Crystal & Space group & Theory & Result \\
\hline
magnesium tantalum nitride MgTa$_{2}$N$_{4}$ & Cmcm, No. 63 & r2SCAN meta-GGA & Ta 5d PDOS per atom integrated over occupied states 2.7; mean energy of the filled tantalum 5d states measured from the valence band edge -4.06 eV; N 2p PDOS per atom integrated over occupied states 4.3; mean energy of the filled nitrogen 2p states measured from the valence band edge -3.06 eV \\
Mn$_{2}$IrPt$_{9}$ intermetallic & P4/mmm, No. 123 & r2SCAN meta-GGA & principal EFG component V$_{zz}$ at the Mn site 0.07 ×10²¹ V/m²; η$_{Q}$(Mn) 0.00; magnitude of e²qQ/h at the Mn site 0.525 MHz; maximum manganese nuclear quadrupole resonance (NQR) frequency 0.158 MHz \\
KVPS5 & C2/m & r²SCAN+rVV10 & E$_{hull}$ 0.0 meV atom⁻¹; cohesive energy 4.01 eV per atom; D$_{calc}$ 2.48 g/cm^3 \\
lanthanum rhodium oxide La$_{3}$RhO$_{7}$ & Cmcm, No. 63 & r2SCAN meta-GGA & logarithmic volume derivative of the magnetic moment 0.02; bulk modulus 116 GPa \\